Calculated properties

According to HSE06 ΔSCF on r²SCAN geometries, the nearest metal to an H on metal at interstitial H (charge -1) in a-InGaZnO<sub>4</sub> (cooling rate 270 K/ps) (remark: not checked against measurements; a learned potential made the glass; some sites include a lasting rearrangement of the glass; most sites probably have a lower form) has a 1σ scatter in ΔE<sub>B</sub>(Ga 2p) over 12 sites where the atom is Ga of 0.23 eV and a 1σ scatter in ΔE<sub>B</sub>(In 3d) over 6 sites where the atom is In of 0.34 eV.

According to r2SCAN meta-GGA, the stacking fault on (110) in MoSi2 (I4/mmm) (with a shift of 1/4[1-11]) (remark: rough) has a normal displacement across the fault (positive for expansion) of -0.08 Å.